ring opening of adsorbed cyclo[C(CH)CHCHCHCH] to adsorbed CHCHCHCHCCH on the mixed Hf/N-terminated HfN(100) surface was studied in rev-vdW-DF2, where its length of the breaking C-C bond at the TS equals 2.25 angstrom, its ν_imag of the transition state (magnitude, slab frozen) equals 248 cm⁻¹, its q_ads(TS), net Bader charge equals -1.84 e and its ZPE difference between transition state and initial state equals -0.13 eV.

Within rev-vdW-DF2, the reaction CHC* → CH* + C* on Al-terminated D023-ZrAl3(110) (remark: the saddle has no imaginary mode on a rigid slab) is found to have a length of the breaking C-C bond at the TS of 2.40 angstrom, a q_ads(TS), net Bader charge of -3.52 e and a ZPE difference between transition state and initial state of -0.05 eV.

Within rev-vdW-DF2, the reaction CCCCC* → CCC* + C2* on Al/Cu-terminated θ-CuAl2(101) is found to have a length of the breaking C-C bond at the TS of 1.97 angstrom, a ν_imag of the transition state (magnitude, slab frozen) of 430 cm⁻¹, a q_ads(TS), net Bader charge of -3.97 e and a ZPE difference between transition state and initial state of -0.07 eV.

CH3CH(ads) → CH3(ads) + CH(ads) on mixed-terminated (Co/Si) CoSi2(110) was studied in rev-vdW-DF2, where its length of the breaking C-C bond at the TS equals 1.97 angstrom, its ν_imag of the transition state (magnitude, slab frozen) equals 436 cm⁻¹, its q_ads(TS), net Bader charge equals -1.25 e and its ZPE difference between transition state and initial state equals -0.08 eV.

Within rev-vdW-DF2, CCH2CHCCCHCHC* dissociation into CH2CHCCCHCHC* and C* on Ir(100) is found to have a length of the breaking C-C bond at the TS of 2.00 angstrom, a ν_imag of the transition state (magnitude, slab frozen) of 420 cm⁻¹, a q_ads(TS), net Bader charge of -1.06 e and a ZPE difference between transition state and initial state of -0.07 eV.